First-principles data

[AK13] ZrO2 (space group P42/nmc, no. 137): average electronic part of the relative permittivity = 5.141, static refractive index n(0) averaged over directions = 2.268, birefringence n∥ − n⊥ relative to the optic axis = -0.143 [measured: electronic permittivity = 4.9 (tetragonal, orientation average); ZrO2 (baddeleyite, P21/c): size of the birefringence = 0.07 (single crystal, at 589 nm); ZrO2 (tetragonal, P42/nmc): refractive index = 2.05 (film, visible region, approximate)]
[DFT (r2SCAN)] SnHfGe2O7 (space group C2, no. 5): average volume per atom = 13.5 Å³ per atom